Simulation summary

Q: What does ωB97M(2)//PBE0-D3(BJ) give for the gas-phase reaction Co(acac)(CO)2 + NH3 → Co(NH2)(CO)2 + Hacac (acac: acetylacetonato) (remark: not checked against measurements; a ground state's spin is unsure)?
A: The reaction enthalpy at 298 K is 143.2 kJ/mol.

Q: What does r²SCAN with a full core hole give for an O atom (neighbours Ga at 1.81 Å (which has 4 O), Ga at 1.85 Å (4 O), Zn at 2.13 Å (4 O), In at 2.35 Å (6 O); 3.1 Å from the defect) at an O vacancy (charge +2; the missing O was bonded to 1 In, 1 Ga and 2 Zn; nearest metals Zn at 2.3 Å, Zn at 2.3 Å, Ga at 2.9 Å, Ga at 3.2 Å and In at 3.7 Å) in amorphous In-Ga-Zn oxide (In:Ga:Zn = 4:2:3) (remark: such values missed their lab check; a learned potential made the glass; includes a lasting rearrangement of the glass)?
A: The shift of the onset of the O K-edge absorption (relative to the same atom without the defect) is 0.16 eV and the shift of the centroid of the O K-edge absorption (relative to the same atom without the defect) is -0.07 eV.

Task: estimate the r²SCAN+rVV10 result for the reaction H(g) + Cl* → HCl(g) (abstraction by a radical) at a surface Si atom on Cl-terminated Si(001)-(2×1) under +1.5% in-plane strain (in-plane supercell area 2.44 nm²).
Answer: H-Cl distance at the transition state (a bond that the reaction forms) 1.69 Å, Si-Cl distance at the transition state (a bond that the reaction breaks) 2.21 Å and lower bound on the transition state's imaginary frequency 692 cm-1

Task: estimate the r²SCAN on r²SCAN+rVV10 geometries result for an O atom (in a molecule with no bond to the surface; bonded to C; accepting 2 H bonds from O) of intact adsorbed hexafluoroacetylacetone (enol) on α-cristobalite SiO2(101) with 4.9 single silanols per nm² (coverage 0.61 per nm²).
Answer: Bader charge of O (ground state) -1.16 e, Bader charge of O (with the core hole, counting its charge) -0.70 e and adsorbate's gain of Bader electrons with the core hole (which overstates the charge transfer) 0.08